DFT-r2SCAN run on InGaZnO₄ (amorphous, low density, 4.75 g/cm³), O atom (of a hydroxyl; neighbours Zn at 2.11 Å (which has 4 O), In at 2.24 Å (5 O), Zn at 2.25 Å (4 O); H at 0.975 Å; 0.98 Å from the defect) at interstitial H (charge +1; as a hydroxyl; nearest metals Zn at 2.4 Å, Zn at 2.4 Å, Ga at 2.7 Å, In at 2.9 Å and Zn at 3.4 Å) (remark: such values missed their lab check; a learned potential made the glass) finished: ¹⁷O NMR quadrupolar coupling parameter C_Q = -5.28 MHz, EFG asymmetry parameter η = 0.22
optB88-vdW//r²SCAN+rVV10 run on amorphous HfO₂ with 6.7 OH/nm², reaction O-H* + Hf(MeCp)2Me(OMe) → O-Hf(MeCp)2(OMe)* + CH4 (Hf(MeCp)2Me(OMe) = methoxo(methyl)bis(methylcyclopentadienyl)hafnium) at a full inhibitor layer of bis(dimethylamino)dimethylsilane (bound by SiMe2(NMe2)2 + H* → SiC4H12N* + C2H7N; 1.7 per nm²), A = 1.19 nm² per cell (remark: not checked against measurements; a surface atom is drawn up, over an unknown barrier; one patch of a glass that a learned potential made) finished: ΔE, separated reactants → adsorbed products = -1.39 eV
DFT-r2SCAN run on beta-N₄Si₃, complex formed by C incorporated on the N sublattice and interstitial O, charge +2, C1 symmetry, atom: the defect's C, with 1 O, 1 N and 1 Si as neighbours finished: largest eigenvalue of the on-site force-constant matrix (all other atoms held fixed) = 48.5 eV/Å², middle eigenvalue of the on-site force-constant matrix with all other atoms held fixed = 33.0 eV/Å², smallest eigenvalue of the on-site force-constant matrix with all other atoms held fixed = 8.37 eV/Å²
HISS run on an O vacancy with added Cl near the interface of amorphous HfO2 on amorphous InGa3Zn2O8, 0.2 Å into the amorphous HfO2 from interface 1 (remark: one site in one model; shallow levels aren't counted) finished: stable charge state q for any E_F in the a-InGa₃Zn₂O₈ gap = 1 e
DFT-HSE06 run on O-site vacancy in the amorphous phase of In₂O₃, realization no. 4 of the 180-atom cell, electron chemical potential at the CBM, atomic reference ½O₂ (remark: a learned potential made the glass; not checked against measurements; corrected for the glass's own relaxation) finished: formation energy at the most stable site in charge state 0 = 2.33 eV
r²SCAN+rVV10 run on OH-terminated α-cristobalite SiO₂(101) (4.9 single Si-OH per nm²) after uptake of 2.5 HF per nm², surface area of 1.63 nm² per cell finished: avg. Bader partial charge prior to modification, surface O binding 1 added H = -1.45 e, mean Bader charge of surface O bonded to 1 added H, after modification = -1.20 e
HSE06 on r²SCAN+rVV10 geometries run on tetragonal (P42/nmc) HfO2 with Y on 6.25% of the cation sites and Ta on 6.25% of the cation sites, clamped to the polar phase's (001) plane at -2% biaxial strain, in its own lowest orientation, one quasi-random Hf28Y2Ta2O64 cell (remark: not checked against measurements; the tetragonal cell is distorted, and is tetragonal only on average) finished: calculated bandgap (counting any defect levels) = 5.59 eV
optB88-vdW//rev-vdW-DF2 run on the reaction CH2NH2* → CH2NH* + H* on Ni/Si-terminated NiSi(111) (remark: the same calculation in rev-vdW-DF2 missed its lab check) finished: E_TS − E_IS, with the adsorbed reactant as initial state = 0.69 eV
rev-vdW-DF2 run on Ni2Si (space group Pnma), (012) surface, outer planes as cut: Si/Si/Ni/Ni at depths of 0.0/0.1/0.4/0.5 Å, axes: 5.0 × 3.7 × 7.0 Å (remark: not checked against measurements) finished: work function Φ = 5.11 eV [observed: Ni2Si (Pnma): work function = 4.94 eV]
DFT-r2SCAN run on amorphous In-Zn-O with In:Zn = 1:3, In atom (with a share of the trapped electrons; neighbours O at 2.11, 2.18, 2.21 and 2.28 Å; nearest metal In at 3.02 Å; 1.96 Å from the defect) at an O vacancy (charge 0; the missing O was bonded to 3 In and 1 Zn; nearest metals In at 2.0 Å, In at 2.0 Å, In at 2.7 Å, Zn at 2.7 Å and Zn at 2.9 Å) (remark: not checked against measurements; a learned potential made the glass; it may ionize in a larger cell; with the core hole its sign may differ) finished: In 1s binding energy shift in the initial-state approximation, relative to the In mean in the pristine film = 0.43 eV, initial-state contribution to the In 1s binding energy shift, referenced to the same atom with no defect present = 0.26 eV
r²SCAN+rVV10 run on amorphous organosilicate dielectric (SiCOH) averaging 0.33 methyl groups per silicon atom (simulated as Si₃₀C₁₀O₅₅H₃₀), one NO molecule, energetically preferred site in one glass model, centered 2.82 Å from the nearest atom of the unperturbed network, closest approach O–H at 2.70 Å, guest at rest (remark: the glass is a bond-switching model; the search can miss sites where the gas takes an electron or reacts) finished: total Bader charge of the molecule = -0.02 e, integrated spin density on the molecule divided by the free-molecule value = 0.99, separation of the bonded atoms in the molecule = 1.166 Å, largest atomic displacement u_max (glass atoms only) = 0.10 Å, ΔE_strain of the amorphous host = 0.01 eV
rev-vdW-DF2 run on an adlayer of atomic H on Ru/Si-terminated CsCl-type RuSi(110), 0.97 nm² cell finished: WF at 14.4 per nm² = 4.91 eV, average Bader charge per adsorbate at a coverage of 14.4 nm⁻² = -0.15 e, WF at 16.5 per nm² = 4.62 eV, average Bader charge per adsorbate at a coverage of 16.5 nm⁻² = -0.15 e
r²SCAN ΔSCF run on amorphous 1:1:2 indium-gallium-zinc oxide, In atom (with a share of the trapped electrons; neighbours O at 2.10, 2.10, 2.12 and 2.13 Å; nearest metal In at 2.93 Å; 2.44 Å from the defect) at an O vacancy (charge 0; the missing O was bonded to 2 In and 1 Ga; nearest metals In at 2.0 Å, In at 2.4 Å, Ga at 2.6 Å, Zn at 3.1 Å and In at 3.8 Å) (remark: not checked against measurements; a learned potential made the glass) finished: In 3d chemical shift in binding energy, referenced to the average of all In sites in the defect-free film = -0.76 eV
ωB97M-V//ωB97X-D3(BJ) run on gaseous RuS3⁻, anion of: ruthenium trisulfide finished: lowest-energy spin multiplicity = 2
PBE0-D3(BJ)//ωB97X-D3(BJ) run on the gas-phase abstraction TaF5 + H → TaF4 + HF (remark: the same calculation in ωB97M-V missed its lab check on activation energies; strong spin-orbit coupling is left out) finished: 298 K activation enthalpy for the doublet channel measured from the separated-reactant asymptote = 61.5 kJ mol⁻¹
DFT-r2SCAN run on wurtzite GaN containing 8.33 at.% lutetium relative to total cations, zero stress, one Ga₄₄Lu₄N₄₈ special quasirandom structure (SQS) (remark: not checked against measurements) finished: squared thickness-mode coupling factor k_t² = 2.7 %
r²SCAN+rVV10 run on (Zn, Si) co-doped layered hexagonal AlN with 8.33% Zn and 8.33% Si on the cation sites, layers held flat, pinned to the wurtzite polymorph's (0001) surface mesh, biaxial in-plane strain of -1%, cation disorder from a single Al₄₀Zn₄Si₄N₄₈ SQS (remark: not checked against measurements) finished: film energy relative to the wurtzite-type film = 532.0 meV per formula unit
RPBE//rev-vdW-DF2 run on CH2OH adsorbed on Mo(110) precovered with 2.3 (Cp) per nm², 1.75 nm² cell (remark: the same calculation in rev-vdW-DF2 missed its lab check on clean surfaces) finished: formation energy E_f with respect to gaseous CH₄, H₂O and H₂ = 1.79 eV
r²SCAN+rVV10 run on single Cu atom on suspended graphene with a hexavacancy (one C6 ring missing) whose 6 rim atoms are each saturated with one H (remark: this method missed its lab check) finished: adsorption energy at the most stable site, relative to the isolated atom (positive = bound) = 0.89 eV, energy relative to bulk Cu at its deepest site = 3.25 eV, energy of the most strongly bound site measured from the adatom state on the pristine sheet = -0.26 eV
DFT-r2SCAN run on wurtzite AlN co-doped with Mg (16.7% of cation sites) and Zr (16.7% of cation sites), (0001) thin film under -3% biaxial strain, one quasirandom Al₃₂Mg₈Zr₈N₄₈ supercell (remark: not checked against measurements) finished: lattice parameter a = 3.149 Å, unit-cell edge c = 5.190 Å
LC-ωPBE-D3(BJ)/SMD//B3LYP-D4 run on aqueous cleavage of the Si-O bond of Si(OSiH3)2(CH3)-OSiH3 (a cluster model of a low-k organosilicate) by water (helped by NH4⁺), associative pathway, 3 additional explicit waters, etchant concentration 1 mol/L (remark: this method missed its lab check) finished: free energy of activation ΔG_act (25 °C, max. rise from reactants or any prior minimum) = 115.8 kJ mol⁻¹, log10 of the Eyring rate constant per bond (s⁻¹) at 25 °C and 1 M etchant = -7.5
RPBE//rev-vdW-DF2 run on decomposition of surface-bound Ti(CH₂) to Ti* and CH₂* on Al-terminated Al₃Ti (110) (remark: this method puts whole depositions too far uphill; the program warned about an electronic state) finished: energy change of the surface reaction, each species adsorbed on its own = 0.61 eV
HSE06 at r²SCAN's lattice run on 4H-CSi (space group P6₃mc), complex formed by Al incorporated on the Si sublattice and interstitial C, 4H polytype, charge 0, Cs symmetry, local vibrational mode: the highest of 2, mainly a stretch of C-C finished: harm. freq. = 1847 cm^-1
rev-vdW-DF2 run on SnCl₂(s), chain structure, space group Pnma, 4 formula units per primitive cell (remark: the crystal's vibrations may need more k-points) finished: lowest optical phonon frequency at q = 0 = 18 cm^-1